tetragonal Sr$_2$Pt$_4$NiGa$_3$ (P$\bar{4}$m2, no. 115) | PBEsol | density of states within about 0.4 eV of the Fermi level 0.550 states/eV per atom
trigonal LaPtAlO$_6$ (P312, no. 149), neutral O monovacancy, 27-atom simulation cell, with respect to the elemental phases | BEEF-vdW (remark: doubtful: it includes the strain energy of another functional's geometry) | formation energy 1.1 eV
trigonal Ta$_2$W$_2$S$_3$Se$_5$ (P3m1, no. 156), neutral Se monovacancy (site 1 of 5), supercell of 48 atoms | optB88-vdW | density of states within about 0.4 eV of the Fermi level 0.385 states/eV per atom
Ba8Bi5Se (I-4), neutral Ba vacancy (9-fold site), 28-atom cell | LDA | density of states within about 0.4 eV of the Fermi level 0.759 states/eV per atom
CaMgSb$_2$, film with its surfaces parallel to the (100) planes, thickness ≈ 9 Å, indexed as {100} in the underlying tetragonal cell | HISS | calculated band gap 0.5 eV
monoclinic ordered Ge$_{0.5}$Si$_{6.5}$C (Cm, no. 8), neutral Si monovacancy (site 8 of 10), supercell of 32 atoms | GFN1-xTB (tight binding) | density of states within about 0.4 eV of the Fermi level 0.307 states/eV per atom
monoclinic Sr$_4$Ni$_4$Sn$_2$Si$_5$Ge (Cm, no. 8) | r2SCAN | formation energy -0.5 eV per atom
tetragonal AgCd$_2$GaO$_4$(100) surface (I$\bar{4}$2m, no. 121), thickness t = 7.7 Å | LDA (remark: doubtful: it includes the strain energy of another functional's geometry) | surface energy 1.3 J/m²
CrVO4-type PVO$_4$ (Cmcm, no. 63), neutral P monovacancy, 36-atom simulation cell, with respect to the elemental phases | r²SCAN+D3(BJ)-ATM (remark: not the ground state; doubtful: it includes the strain energy of another functional's geometry) | formation energy 6.1 eV
tetragonal Mn$_4$RhCo$_3$(100) surface (I4/mmm, no. 139), thickness t = 4.0 Å | PBEsol | work function 4.8 eV
monoclinic WP$_4$ (C2/c, no. 15), Te atom occupying a P lattice site (next to 2 P and 2 W), 1 in every 24 substituted | HSE12 | density of states within about 0.4 eV of the Fermi level 0.134 states/eV per atom
monoclinic TiMnO$_4$(001) surface (P2/c, no. 13), thickness t = 9.7 Å | LDA (remark: not the ground state) | magnetic moment 0.5 μB per atom